Simulation summary

1. arsenic substituted for silicon at the (111) twin boundary in MnP-structured NiSi, solute on the roomiest Si site, 1.14 nm² of boundary per solute atom: DFT (r2SCAN) (remark: not checked against measurements) segregation energy E_seg (zero: solute substituting in bulk NiSi, negative: bound) -0.22 eV